First-principles data

compound, symmetry, functional, result
triclinic C₈H₁₉N₂O₂PS₂, P1̄, r2SCAN with spin–orbit coupling, valence-band spin splitting Δv 0.00 meV; α (VB spin splitting) 0.00 eV Å; SOC-induced conduction-band spin splitting 0.00 meV; conduction-band spin-splitting coefficient α 0.00 eV Å
IrI2Br, C2/m, r2SCAN with spin–orbit coupling, valence-band spin splitting Δv 0.00 meV; α (VB spin splitting) 0.00 eV Å; SOC-induced conduction-band spin splitting 0.00 meV; conduction-band spin-splitting coefficient α 0.00 eV Å
monoclinic C₄H₁₄Na₂O₉S₄, Pc, r2SCAN with spin–orbit coupling, valence-band spin splitting Δv 3 meV; SOC-induced conduction-band spin splitting 3 meV
Ba3Lu4O9, R32, r2SCAN with spin–orbit coupling, valence-band spin splitting Δv 0.00 meV; SOC-induced conduction-band spin splitting 0.00 meV
CH8GaN, C2/c, r2SCAN with spin–orbit coupling, valence-band spin splitting Δv 0.00 meV; α (VB spin splitting) 0.00 eV Å; SOC-induced conduction-band spin splitting 0.00 meV; conduction-band spin-splitting coefficient α 0.00 eV Å
tetragonal CdGaBO₄, I4̄, r2SCAN with spin–orbit coupling, valence-band spin splitting Δv 0.00 meV; SOC-induced conduction-band spin splitting 0.00 meV
Cs2AgGaF6, Fm-3m, r2SCAN with spin–orbit coupling, valence-band spin splitting Δv 0.00 meV; α (VB spin splitting) 0.00 eV Å; SOC-induced conduction-band spin splitting 0.00 meV; conduction-band spin-splitting coefficient α 0.00 eV Å
monoclinic PdSeO₃, P2₁/m, r2SCAN with spin–orbit coupling, valence-band spin splitting Δv 0.00 meV; α (VB spin splitting) 0.00 eV Å; SOC-induced conduction-band spin splitting 0.00 meV; conduction-band spin-splitting coefficient α 0.00 eV Å
triclinic K₆Pb₂O₅, P1̄, r2SCAN with spin–orbit coupling, valence-band spin splitting Δv 0.00 meV; α (VB spin splitting) 0.00 eV Å; SOC-induced conduction-band spin splitting 0.00 meV; conduction-band spin-splitting coefficient α 0.00 eV Å
rhombohedral GaF₃·3H₂O, R3m, r2SCAN with spin–orbit coupling, valence-band spin splitting Δv 0.00 meV; SOC-induced conduction-band spin splitting 0.00 meV
C10S2Cl6, Pc, r2SCAN with spin–orbit coupling, valence-band spin splitting Δv 1 meV; SOC-induced conduction-band spin splitting 0.00 meV
monoclinic C₁₀H₁₈CdO₉, C2/c, r2SCAN with spin–orbit coupling, valence-band spin splitting Δv 0.00 meV; α (VB spin splitting) 0.00 eV Å; SOC-induced conduction-band spin splitting 0.00 meV; conduction-band spin-splitting coefficient α 0.00 eV Å